the reaction CH3C(C)CH* + O* → CH3C(C)C* + OH* on Ru(0001) by harmonic transition-state theory on r²SCAN+rVV10//rev-vdW-DF2 (remark: the same calculation in rev-vdW-DF2 missed its lab check on barriers) => log10 of the forward reaction rate per site in s⁻¹ at unit coverages and 200 °C -5.1, log10 of the forward reaction rate per site in s⁻¹ at unit coverages and 300 °C -1.9, log10 of the forward reaction rate per site in s⁻¹ at unit coverages and 400 °C 0.4, log10 of the backward rate constant in site⁻¹ s⁻¹ at 300 °C and unit coverages 5.0